Computed values

Calculations on W substituting for Fe in L12 Fe3Ga [Pm-3m] (1 in 24) with GAM (remark: doubtful: it includes the strain energy of another functional's geometry) yield a substitutional energy of 1.68 eV.

Calculations on Cu2Rh2Al7 [C2/m, monoclinic] with DFT (r2SCAN) yield a N(E) within ~0.4 eV of E_F of 0.253 states/eV per atom.